DFT results

rev-vdW-DF2 predicts that cyclo[CH(SiI3)CHCHCHCH]* on Mo/Si-terminated MoSi2 (110) (tetragonal phase) (remark: some starts fell apart, so it may be short-lived) has a minimum bond length from adsorbed-species iodine to surface molybdenum of 2.82 Å, a shortest adsorbate-surface Si-Si bond length of 2.58 Å, a longest I–Si bond in the adsorbed species of 2.78 Å, a length of the Si–C bond in the adsorbed state of 1.98 Å and a maximum C-C bond length within the adsorbate of 1.49 Å.